Compound	Symmetry	Case	Functional	Result
Sc3Cd3CN	P3m1	-	r²SCAN+rVV10	lowest optical phonon frequency at Γ 47 cm^-1; highest Γ-point phonon frequency without LO–TO splitting 604 cm^-1
K₄HgC₁₆	P-3m1, #164	wavelength: 633, thickness: 10	DFT (PBEsol)	minimum plasma energy over polarizations 0.31 eV; ratio of the two largest principal plasma energies (smaller/larger) 1; optical transmission window width above the lowest-energy plasmon 0.59 eV; reflectance at 633 nm 63 %; LSPR quality factor −ε′/ε″ (λ = 633 nm) 1.31; lightness in CIE L*a*b* colour space 66